Crystal, Space group, Method, Remark, Theoretical smallest direct gap [eV]
PtZrSe4, #10, r²SCAN, doubtful: the gap is so narrow that the bands may be crossed or inverted, 0.594